First-principles data

r2SCAN+rVV10 predicts that chalcopyrite MgSnAs2 has a minimum swap energy ΔE_swap over pairs of unlike atoms of 0.79 eV.
r²SCAN predicts that the Pt5Se8 (211) surface (space group F-43m) has a surface formation energy of 0.58 J/m².
RPBE gives the MgGa2SnAs4 (102) surface (space group I-42m) a non-dissociative NH3 adsorption energy with the RPBE functional of -0.87 eV.
the study of a defect (r2SCAN, against HSE06's band edges) predicts that interstitial Ni in hexagonal La2O3 (space group P-3m1) has a defect formation enthalpy at mid-gap EF under the growth conditions most favourable to the defect of 2.88 eV and an interstitial E_f at EF = Eg/2 (elemental chemical potential) of 2.88 eV.
an optimally tuned hybrid (PBE-based, with a spin-orbit correction) predicts that ZnBeO2 (space group I-42d) has a calculated Eg^dir − Eg (optimally tuned hybrid) of 0.00 eV.
the study of doping limits (r2SCAN, against HSE06's band edges) predicts that InGa2AlO6 (space group Cm) has a p-type Fermi level limit above Ev of 0.99 eV and an n-type doping limit below the conduction band minimum of -0.67 eV.
r2SCAN+rVV10 predicts that the CuGa2AsTe2 (101) surface (space group I-4m2) (remark: may be polar) has a surface formation energy of 0.68 J/m².
r2SCAN+rVV10 gives Sc3HgS (space group Pnma) (remark: the magnetic order is undecided) a largest atom-resolved magnetic moment of 0.12 μ_B, a spontaneous magnetization of 0.06 T and an absolute DOS spin polarization at EF of 18 %.
an optimally tuned hybrid with spin-orbit coupling and HSE06's permittivity gives PbTiO4 (space group I41md) (permittivity: HSE06) a calculated bandgap energy of 2.81 eV.
r2SCAN+rVV10 predicts that the Cu2CdIn2Se5 (100) surface (space group Cm) has a surface formation energy of 0.65 J/m².
r²SCAN gives the Sc2CdGe2 (100) surface (space group P4/mbm) a surface formation energy of 1.14 J/m².
G0W0 with spin-orbit coupling gives NaIn3As2Se2 (space group P-4m2) a calculated bandgap energy of 1.20 eV.
r²SCAN gives Ba3Sr2Ta4O15 (space group P-3m1) a B0 of 130 GPa.
r2SCAN+rVV10 gives the In2TeSe2 (211) surface (space group I41md) a surface formation energy of 0.52 J/m².
r²SCAN predicts that MgZrPt6 (space group P4/mmm) has a modulus of rigidity of 95 GPa and an elastic modulus of 248 GPa.
r²SCAN predicts that the Ca3Ni2Ga9 (130) surface (space group Immm) (without spin polarization) has a surface formation energy of 0.99 J/m².
r²SCAN gives FeCo6Al5 (space group P-3m1) a B0 of 190 GPa.
r2SCAN+rVV10 predicts that Cd5Se4S (space group Cmc21) has a formation energy per atom of -0.74 eV per atom.
r²SCAN gives La3Ni2Cu3 (space group Cmcm) a B0 of 67 GPa.
HSE06 gives CsAsTe2 (space group P21/c) a calculated direct gap Eg^dir of 1.17 eV and a calculated Eg^SOC of 1.01 eV.
r²SCAN predicts that caesium iodate (CsIO3) (space group R3m) has a B0 of 23 GPa.
r2SCAN+rVV10 gives PaZr2 (space group Cmcm) a B0 of 93 GPa.
the Bethe-Salpeter equation (on r2SCAN's bands) gives ferroelectric LiTaO3 (space group R3c) a lowest singlet exciton binding energy from the Bethe–Salpeter equation of 0.713 eV, an E(first bright exciton) − E(S1) of 182 meV, an energy difference ΔE between the first non-dark singlet state and the lowest singlet state of 0.000 meV, a total oscillator strength of the lowest bright exciton of 1.35 per nm³, an oscillator strength of the first bright exciton along its strongest polarization direction of 2.0 per nm³ and an exciton singlet–triplet splitting of 166.9 meV.
r²SCAN gives HfTa3C2 (space group P-3m1) a B0 of 233 GPa.